Within TASK on r2SCAN geometries, GaAlAs2 (P-4m2) with Si on 6.25% of the Ga sites (6.8×10²⁰ cm⁻³) (ordered alloy, periodic array of neutral dopants, at the undoped r2SCAN lattice, no spin-orbit coupling) (remark: not checked against measurements; the sampled k-points may miss some valleys) is found to have a Fermi level position with respect to the conduction band edge (E_F − E_c) of 0.451 eV.